Relaxed structures from a DFT study of the aqueous cleavage of the Si-O bond of Si(OSiH3)2F-OSiH3 (a cluster model of SiO2) by water (helped by H3PO4); 3 further explicit waters

They can include metastable forms and fragments. Learned potentials proposed many of the starting structures.

An intermediate (1 F, 20 H, 11 O, 1 P and 4 Si atoms, singlet), relaxed in B3LYP-D4 in a continuum of water:
37
pbc="F F F"
F 0.079 0.241 -2.932
Si 0.157 0.706 -1.279
O 0.171 1.197 0.449
Si -0.2 2.693 1.059
O 1.665 -0.005 -1.132
Si 3.091 0.482 -0.454
O 0.009 2.308 -1.69
Si -0.141 3.178 -3.08
O -1.165 -0.288 -0.95
O -0.794 -2.32 3.403
P -0.403 -1.842 1.992
O 0.569 -0.643 2.075
O 0.274 -3.063 1.339
O -1.681 -1.404 1.23
O -1.753 -0.598 5.005
O -1.341 -2.582 -2.46
O 1.026 -2.803 -1.027
H 0.819 3.711 0.714
H -0.211 2.523 2.535
H -1.54 3.153 0.628
H 4.189 -0.123 -1.245
H 3.198 1.96 -0.501
H 3.198 0.024 0.95
H -0.227 4.604 -2.684
H -1.372 2.805 -3.818
H 1.039 2.989 -3.96
H -1.508 -0.904 0.324
H -1.345 -0.976 -1.633
H -1.188 -1.609 4.044
H 0.411 0.158 1.399
H 0.6 -2.953 0.331
H -1.217 0.213 5.001
H -2.639 -0.313 4.727
H -2.052 -3.2 -2.223
H -1.296 -2.604 -3.429
H 0.213 -2.829 -1.587
H 1.362 -1.886 -1.12

An intermediate (1 F, 20 H, 11 O, 1 P and 4 Si atoms, singlet), relaxed in B3LYP-D4 in a continuum of water:
37
pbc="F F F"
F -0.018 -3.01 -2.032
Si -0.111 -1.896 -0.776
O 1.443 -1.362 -0.965
Si 2.755 -1.168 0.033
O -0.449 -3.017 0.376
Si -0.584 -4.66 0.502
O -0.308 -0.639 0.681
Si -0.99 -0.995 2.19
O -1.308 -1.01 -1.529
O -1.006 3.846 -0.854
P -0.527 2.396 -1.101
O 0.196 1.756 0.053
O 0.364 2.536 -2.376
O -1.817 1.569 -1.468
O -1.672 4.484 1.501
O 0.345 2.994 2.514
O 1.484 0.375 -3.214
H 3.964 -1.434 -0.777
H 2.8 0.215 0.556
H 2.666 -2.13 1.156
H -0.878 -4.953 1.923
H -1.688 -5.156 -0.352
H 0.687 -5.31 0.106
H -0.081 -1.861 2.964
H -2.318 -1.611 2.011
H -1.122 0.324 2.848
H -1.674 0.572 -1.485
H -1.553 -1.343 -2.407
H -1.33 4.094 0.105
H -0.109 0.348 0.454
H 0.822 1.68 -2.703
H -2.521 4.108 1.782
H -0.976 3.993 2.015
H 0.41 2.525 1.65
H 1.169 3.498 2.593
H 1.537 -0.269 -2.476
H 2.4 0.51 -3.504
